| compound | space group | system | theory | result |
|---|---|---|---|---|
| TiNbSi4 | F222, No. 22 | -3.6% strain along the [010] axis, no transverse cell relaxation | DFT-r2SCAN | density of states within about 0.2 eV of the Fermi level 0.239 states/eV per atom; energy relative to the unstrained cell 21.14 meV/atom; uniaxial stress, positive in tension -13.60 GPa |
| wolframite InTaO4 | P2/c | - | DFT-PBEsol | formation energy -2.4 eV/atom |
| SrYF5 | C2/c | - | DFT-r2SCAN | computed band gap 8.0 eV |
| TaPd6Al | P4/mmm, No. 123 | -1% [001] uniaxial strain | SG4 | volume 15 Å³/atom |